{"compound": "gaseous CdCl⁺", "system": "singlet, cation of: cadmium monochloride", "method": "ωB97X-D3(BJ)", "zero-point energy [eV]": 0.025, "harmonic wavenumber [cm-1]": 410}
{"compound": "Mo(NH2)F4 on Mo/N-terminated β-Mo2N(001)", "method": "r²SCAN+rVV10//rev-vdW-DF2", "remark": "the same calculation in rev-vdW-DF2 missed its lab check; may include the slab's own magnetism", "formation energy (against Mo(s), HF(g), NH3(g) and H2(g)) [eV]": -7.20}
{"compound": "wurtzite aluminium nitride", "space_group": "#186", "system": "vacancy on the aluminum sublattice, total spin moment of 2 μB in the +1 charge state and 3 μB in the 0 charge state", "method": "DFT (r2SCAN)", "remark": "may be a broken-symmetry spin state; such values missed their lab check", "emission width at 0 K (electron capture at charge +1) [eV]": 0.43}
{"compound": "non-crystalline Al2O3 with 7.2 surface OH groups per square nanometer", "system": "reaction [C2H5S]* + MoO2Cl2 → Cl* + [C2H5S]MoO2Cl at a full inhibitor layer of ethanethiol (bound by EtSH + OH* → C2H5S* + H2O; 4.5 per nm²), less one molecule per cell,, 1.11 nm² periodic slab, gas held at 10 Pa", "method": "transition-state theory on ωB97M-V//r²SCAN+rVV10", "remark": "not checked against measurements; one patch of a glass that a learned potential made; the slab has a lower form; with estimated vibrations", "log10 of the rate constant of the reaction from the adsorbed state in s⁻¹ (400 °C)": 6.8}
{"compound": "wurtzite Ga0.75Sc0.25N with 8.33% Y on the cation sublattice", "system": "zero external stress, random alloy modelled by one Ga32Sc12Y4N48 SQS", "method": "r²SCAN+rVV10", "density [g/cm³]": 5.272, "effective polar phonon frequency (perpendicular to c) [cm-1]": 524, "effective polar phonon frequency (along c) [cm-1]": 441}
{"compound": "amorphous Si3N4 with 4.3 NH2 and 4.3 NH per nm²", "system": "full inhibitor layer of hexanethiol (bound by HexSH → C6H13S* + H*, opening a bond of the surface), 1.16 nm² cell, 2.6 molecules per nm²", "method": "ωB97M-V//r²SCAN+rVV10", "remark": "r2SCAN+rVV10 missed its lab check on layers' densities and losses; one patch of a glass that a learned potential made; sensitive to the site; the slab has a lower form; this layer may not form", "mean reaction energy per molecule [eV]": -1.17, "reaction energy of putting back the most weakly held molecule [eV]": -0.70}
{"compound": "amorphous HfO2 with 6.7 OH per nm²", "system": "FC6H4NH2 adsorbed, 1.19 nm² cell, gas at 10 Pa", "method": "transition-state theory on ωB97M-V//r²SCAN+rVV10", "remark": "not checked against measurements; one patch of a glass that a learned potential made", "log10 of the equilibrium fractional coverage by the intact molecule, ignoring reactions (250 °C)": -0.8}
{"compound": "single N-for-O substitution in a low-density model of amorphous InGaZnO4 at 4.75 g/cm³", "system": "O site with Ga, Zn and In neighbors at 1.83, 2.00 and 2.06 Å in the pristine host, Fermi level at the CBM, relative to ½N2 and ½O2", "method": "DFT (r2SCAN)", "remark": "a learned potential made the glass; not checked against measurements, and a related check on crystals missed; one site in one model", "formation energy (charge +1) [eV]": 5.66, "formation energy (charge -1) [eV]": 4.09}
{"compound": "hexagonal LuNi2Al3", "space_group": "#191", "system": "at the r2SCAN equilibrium geometry", "method": "r²SCAN + Boltzmann transport with a constant mean free path", "remark": "not checked against measurements", "transverse orbital magnetoresistance Δρ/ρ (averaged over three axes, with field times mean free path at 100 T nm) [%]": 5.6, "transverse orbital magnetoresistance Δρ/ρ (averaged over three axes, with field times mean free path at 1000 T nm) [%]": 100, "longitudinal orbital magnetoresistance Δρ/ρ (averaged over three axes, with field times mean free path at 100 T nm) [%]": 2.5, "longitudinal orbital magnetoresistance Δρ/ρ (averaged over three axes, with field times mean free path at 1000 T nm) [%]": 31}
{"compound": "solid Al2(NEt2)2(tBu)2Cl2", "system": "1-formula-unit primitive cell of a hypothetical P-1 molecular crystal, packed as in the analogous Ga compound", "method": "rev-vdW-DF2", "mean Al-Cl bond length [Å]": 2.180, "mean Al-C bond length [Å]": 1.999, "mean Al-N bond length [Å]": 1.977, "shortest intermolecular Cl-H contact [Å]": 2.92, "shortest intermolecular H-H contact [Å]": 2.30, "shortest intermolecular Cl-C contact [Å]": 3.59}
{"compound": "bond-breaking step HCOOH* → CHOH* + O* on chlorine-precovered molybdenum (110), 8.9 Cl nm⁻²", "system": "1.12 nm² surface supercell", "method": "optB88-vdW//rev-vdW-DF2", "remark": "not checked against measurements; the layer rearranges into a higher form than its reference, and a lower one may exist", "reaction energy (each species adsorbed separately) [eV]": -0.27}
{"compound": "ZB indium monoarsenide", "system": "zinc interstitial defect", "method": "r²SCAN+rVV10 with HSE06 band edges + a hydrogenic model with r²SCAN's band mass", "remark": "a lower state may be missing; spin-orbit coupling matters here, and is left out; this method missed its lab check", "transition level above valence band (+2/+1) [eV]": 0.41, "transition level below conduction band (+2/+1) [eV]": 0.01, "transition level above valence band (+1/0) [eV]": 0.42, "transition level below conduction band (+1/0) [eV]": 0.00}
{"compound": "InF3 surface with (01-12) orientation", "system": "reaction In* + 3 F* + 3 Sn(acac)2(g) → In vacancy + In(acac)3(g) + 3 SnF(acac)(g) at a top In atom (originally bonded to 6 F), surface unit cell of 1.17 nm²", "method": "HSE06-D3(BJ)//r²SCAN+rVV10", "remark": "r2SCAN+rVV10 missed its lab check on which materials etch", "overall reaction energy per atom removed [eV]": 2.57}
{"compound": "electron attachment to an isolated C3F3 molecule with dissociation into neutral CF2C and the CF⁻ anion", "system": "parent molecule: trifluoropropargyl radical", "method": "ωB97M-V//ωB97X-D3(BJ)", "remark": "not checked against measurements", "thermochemical threshold energy at 0 K [eV]": 4.73}
{"compound": "deposition of Ru(s) from RuF5(g) and 5/6 (CH3)2NNH2(g), releasing 5/3 HCN(g) and 5 HF(g)", "method": "r²SCAN+rVV10//rev-vdW-DF2", "remark": "this method missed its lab check, putting depositions too far uphill", "electronic reaction energy [eV]": -1.20, "reaction free energy with each gas at 1 bar (200 °C) [eV]": -4.70, "reaction free energy with each gas at 1 bar (300 °C) [eV]": -5.36, "reaction free energy with each gas at 1 bar (400 °C) [eV]": -6.03}
{"compound": "amorphous In-Ga-Zn oxide (In:Ga:Zn = 3:1:1)", "system": "O atom (bonded to 3 In; 2.93 Å from the defect) at an O vacancy holding one H (charge +1; as H on metal; the missing O was bonded to 1 In and 3 Zn; nearest metals Zn at 2.0 Å, Zn at 2.1 Å, Zn at 2.4 Å, In at 2.5 Å and In at 3.0 Å)", "method": "LAK on r²SCAN geometries", "remark": "such values missed their lab check; a learned potential made the glass", "quadrupole coupling C_Q of ¹⁷O [MHz]": 4.22}
{"compound": "the Sc adatom on Al-terminated L12 Al3Sc(110)", "system": "ideal cut, lowest-energy termination", "method": "DFT-PBEsol", "remark": "the same calculation in r2SCAN missed its lab check on pure metals' adatoms; its lowest form is Sc on Al's site plus Al adatom", "migration barrier (along [001]) [eV]": 0.91, "activation energy of diffusion, formation plus migration (along [001], stoichiometric crystal at 300 °C) [eV]": 1.74, "saddle-point energy relative to the unreconstructed defect (along [001]) [eV]": 0.91, "migration barrier (across [001]) [eV]": 0.92, "activation energy of diffusion, formation plus migration (across [001], stoichiometric crystal at 300 °C) [eV]": 1.74, "saddle-point energy relative to the unreconstructed defect (across [001]) [eV]": 0.92}
{"compound": "Co(C2H4)Cl* fragmentation step giving CoCl* + C2H4* on a CoAl(110) slab with an Al/Co mixed termination", "method": "harmonic transition-state theory on rev-vdW-DF2", "remark": "this method missed its lab check on barriers; the program warned about an electronic state", "log10 of the backward rate constant in s⁻¹ (300 °C, per site at unit coverages)": 5.4}
{"compound": "cubic copper", "space_group": "#225", "system": "substitutional-interstitial Zn-O pair (Zn on the Cu site), supercell size: 108 sites", "method": "PBEsol on rescaled r²SCAN geometries", "remark": "not checked against measurements; only an order of magnitude, with no vibrational entropy", "log10 of the equilibrium pairing constant (the pairs' concentration over the product of the lone atoms', all per host atom, in dilute solution at 100 °C)": 1.9, "log10 of the equilibrium pairing constant (the pairs' concentration over the product of the lone atoms', all per host atom, in dilute solution at 400 °C)": 1.7}
{"compound": "gaseous BH(NMe2)2", "system": "name: bis(dimethylamino)borane", "method": "CCSD(T)//ωB97X-D3(BJ)", "remark": "not checked against measurements", "adiabatic ionization energy [eV]": 7.73}
{"compound": "non-crystalline TiO2", "system": "one Ar atom, min.-energy site, 1 cell, d(center–nearest atom) = 1.79 Å in pristine glass, min. contact d(Ar···O) = 2.58 Å", "method": "PBE0-D3(BJ) on r²SCAN+rVV10 geometries", "remark": "not checked against measurements; a learned potential made the glass; bonds of the glass change", "solution energy (from the free gas, negative if bound) [eV]": 0.87}
{"compound": "amorphous indium-zinc oxide (1:2 In:Zn)", "system": "O atom (bonded to 1 In and 3 Zn; 3.29 Å from the defect) at interstitial H (charge -1; as a hydroxyl; nearest metals Zn at 2.5 Å, Zn at 2.5 Å, In at 2.5 Å, Zn at 2.6 Å and Zn at 2.8 Å)", "method": "DFT (r2SCAN)", "remark": "not checked against measurements; a learned potential made the glass; metals trap two of the electrons, and in HSE06 such forms are almost never as stable as charge +1; without the cell's charged background, about 0.2 eV higher per unit of positive charge; with the core hole its sign may differ", "initial-state O 1s binding-energy shift (relative to its element's mean in the defect-free film) [eV]": 0.26, "initial-state O 1s binding-energy shift (relative to the same atom without the defect) [eV]": 0.13}
{"compound": "aqueous [Ru(C7H6N2)(OH)(H2O)4]²⁺", "system": "octahedral, doublet, ligand bound by 1 ring N, protonated at ring N; ligand, in any protonation state: benzimidazole", "method": "ωB97M-V/SMD//B3LYP-D4 with no outer waters", "HOMO energy [eV]": -8.992, "LUMO energy (may be a diffuse state) [eV]": -0.855, "continuum solvation energy [kJ/mol]": -856.3, "dipole moment (about the center of mass) [D]": 9.04}
{"compound": "cubic carbon", "space_group": "#227", "system": "substitutional gadolinium impurity, net charge -1 per defect, number density 1 x 10^20/cm^3, scattering by free charge carriers excluded", "method": "r²SCAN + T-matrix and Boltzmann transport", "remark": "this method missed its lab check on dopants that give free carriers", "lattice thermal conductivity at 200 K [W/(m K)]": 360, "lattice thermal conductivity at 400 K [W/(m K)]": 355, "lattice thermal conductivity at 600 K [W/(m K)]": 337}
{"compound": "the first transition state in the aqueous cleavage of the Si-Si bond of SiH(SiH3)F-SiH3 (a cluster model of silicon) by OH⁻", "system": "3 further explicit waters, etchant at 1 mol/L, associative path; at this point: Si-O forms and 2 H transfers", "method": "ωB97M-V/SMD//B3LYP-D4", "Si-Si Wiberg bond order (bond to the leaving group)": 0.97, "intrinsic atomic orbital charge on the central Si [e]": 0.72, "intrinsic atomic orbital charge on the leaving Si [e]": 0.37, "Si-O Wiberg bond order (forming bond)": 0.14}
{"compound": "dissociative electron capture by gaseous Ta(OH)3 to form the Ta(OH)2⁻ anion and neutral OH", "method": "B2GP-PLYP-D3(BJ)//ωB97X-D3(BJ)", "remark": "not checked against measurements; spin-contaminated", "thermochemical threshold energy at 0 K [eV]": 4.96}
{"compound": "amorphous MoO3 with an OH density of 4.1 nm⁻², as a model of native Mo oxide", "system": "reaction C6H6N* + H2O → aniline + OH* at a full inhibitor layer of aniline (bound by aniline + OH* → C6H6N* + H2O; 2.7 per nm²), 1.46 nm² surface unit cell", "method": "optB88-vdW//r²SCAN+rVV10", "remark": "r2SCAN+rVV10 missed its lab check on layers' densities and losses; from a constrained structure, not a true saddle; one patch of a glass that a learned potential made", "activation barrier (from the adsorbed state) [eV]": 0.69, "transition-state energy (relative to the separated reactants) [eV]": 0.16}
{"compound": "threefold-coordinated Si atom (O_3≡Si•) near the interface of SiO2 on polar 4H-SiC faces", "system": "4.6 Å into the amorphous SiO2 from interface 1, the Si face, (0001), of 4H-SiC against SiO2, total charge 0, reaction: Si-H + NH3 → Si-NH2 + H2", "method": "r²SCAN+rVV10", "remark": "one path at one site in one model; an end point may not be fully relaxed; the path dips below its start; not checked against measurements", "forward barrier [eV]": 1.85, "reaction energy (final less initial state) [eV]": -0.50}
{"compound": "wurtzite ZnO with 33.3% Mg on the cation sublattice", "system": "(0001) growth plane, -1% biaxial strain, disorder represented by a single quasi-random Zn32Mg16O48 supercell", "method": "DFT (r2SCAN)", "remark": "not checked against measurements", "electromechanical coupling kt² [%]": 8.9}
{"compound": "(2×1) Si(100) with Cl on every dimer atom, one each", "system": "etch step (*Ge)SiCl3 + Cl2(g) → *GeCl + SiCl4(g) (Cl2 breaking the last Si-Ge back bond; once the site has reacted with 2 Cl2; Ge in place of two of the site's Si neighbours), surface unit cell of 1.18 nm²", "method": "ωB97M-V//r²SCAN+rVV10", "remark": "not checked against measurements; includes the strain of a crowded layer", "reaction energy (from the separated reactants to the separated products) [eV]": -3.82}
{"compound": "amorphous gallium-zinc oxide (5:1 Ga:Zn)", "system": "Zn atom (bonded to 4 O; 3.57 Å from the defect) at an O vacancy (charge +2; the missing O was bonded to 3 Ga; nearest metals Ga at 2.3 Å, Ga at 2.3 Å, Ga at 2.6 Å, Ga at 2.8 Å and Ga at 3.5 Å)", "method": "DFT (r2SCAN)", "remark": "not checked against measurements; a learned potential made the glass; without the cell's charged background, about 0.2 eV higher per unit of positive charge; with the core hole its sign may differ", "initial-state Zn 1s binding-energy shift (relative to its element's mean in the defect-free film) [eV]": 0.53, "initial-state Zn 1s binding-energy shift (relative to the same atom without the defect) [eV]": 0.14}
{"compound": "the Al adatom on Al-terminated D513 Ni2Al3(10-11)", "system": "ideal cut, lowest-energy termination", "method": "RPBE", "remark": "not checked against measurements", "effective formation energy (against the bulk, stoichiometric crystal at 300 °C) [eV]": 0.11}